Calculated properties

* MgZrO3 (space group I4/mcm): HSE06 formation energy per atom -2.90 eV/atom